Computed values

Fe lattice-matched in-plane to an Ag(110) substrate, 1 atomic layer
functional: r2SCAN+rVV10
work function (WF): 3.97 eV
shortest distance between the first layer and substrate Ag atoms: 2.63 Å
q$_{Bader}$ per atom (first layer): 0.38 e
size of the outermost atomic layer's Hirshfeld spin moment, per atom: 3.36 Bohr magnetons
d-band center (ε$_d$) of the topmost layer relative to E$_F$: -1.43 eV

Al [Fm-3m], Mg on Al's site at the 1/2⟨110⟩ edge dislocation, Burgers vector 1/2⟨110⟩, line along ⟨112⟩, glide plane (111), one defect per 9.8 Å of line
functional: r2SCAN on PBEsol geometries
remark: this method missed its lab check
defect–dislocation interaction energy, with attraction counted as positive: 0.22 eV

reaction Ni(CH2CHCH2)(Cp)* → Ni(CH2CHCH)(Cp)* + H* on Al/Ni-terminated NiAl(110) precovered with 2.1 CH2CHCH2 per nm², in-plane cell area 0.94 nm²
functional: RPBE//rev-vdW-DF2
remark: the reactant is unbound in this method, so this means little
energy barrier for the surface reaction from the adsorbed initial state: 1.56 eV

Hf(NEtMe)4 adsorbed on Ge(100)-(2×1), with one H on each dimer atom, associative (non-dissociative) adsorption at 0.39 nm⁻²
functional: r2SCAN+rVV10
net QTAIM charge of the adsorbate: -0.02 e
VL shift upon adsorption: -0.14 eV